Simulation summary

## YSc₂In₃TeS₅ in Cm
DFT (r2SCAN) results
remark: doubtful: the cell and its end members may not have kept one structure
ΔH_mix relative to YSc₂In₃Te₆ (C2/m) and YSc₂In₃S₆ (C2/m): -17.04 meV per atom